Computed values

Task: estimate the LDA result for trigonal cesium potassium rubidium telluride (CsKRb2Te2) (P-3m1, #164).
Answer: volume 38.5 Å³ per atom

Task: estimate the PET-OMat-S (machine-learned potential) result for TaZnGe2 (P4/nmm).
Answer: volume 16.4 Å³ per atom

Q: What does HSE06 give for tetragonal AlNb2Ru3 intermetallic (P4/mmm, #123)?
A: The volume is 14.8 Å³ per atom.

Task: estimate the r2SCAN result for trigonal rubidium lithium scandium phosphide (RbLi2ScP2) (P-3m1, #164).
Answer: volume 20.9 Å³ per atom

Q: What does PBEsol give for tetragonal ScNaFr2Br2Cl4 (I4/mmm, #139)?
A: The volume is 30.5 Å³ per atom.

Task: estimate the HSE06 result for tetragonal copper indium gallium sulfide (Cu2InGaS4) (I-4, #82).
Answer: volume 20.2 Å³ per atom

Q: What does r2SCAN give for tetragonal cadmium silver tin telluride (CdAg2SnTe4) (I-42m, #121)?
A: The volume is 34.0 Å³ per atom.

Q: What does HSEsol+SOC give for hexagonal MgYAl intermetallic (P6_3/mmc, #194)?
A: The volume is 23.1 Å³ per atom.

Q: What does r2SCAN give for cubic Pd3Ag intermetallic (Pm-3m, #221) ((001) biaxial strain, ε = -2.25%)?
A: The volume is 15.2 Å³ per atom.

Task: estimate the PET-OMAD-S+D3(BJ) (machine-learned potential) result for rhombohedral GeSiC2 (R3m, #160) (external pressure of 20 GPa).
Answer: volume 10.3 Å³ per atom

Task: estimate the Stillinger-Weber (force field) result for monoclinic cadmium mercury zinc telluride (CdHg2ZnTe4) (Pm, #6).
Answer: volume 32.3 Å³ per atom

Task: estimate the r2SCAN+D4 result for trigonal TlSiS3 (P-31m, #162).
Answer: volume 22.8 Å³ per atom

Task: estimate the PET-MAD-S 1.6 (machine-learned potential) result for B2 iron monosilicide ((111) biaxial strain, ε = +1%).
Answer: volume 10.2 Å³ per atom

Q: What does vdW-DF2 give for Ba2AuP (Fm-3m)?
A: The volume is 33.6 Å³ per atom.

Q: What does MACE-MPA-0 (machine-learned potential) give for LuZnPO (R-3m)?
A: The volume is 16.0 Å³ per atom.

Task: estimate the HISS result for tetragonal Mg5S4Te (I-4m2, #119).
Answer: volume 24.4 Å³ per atom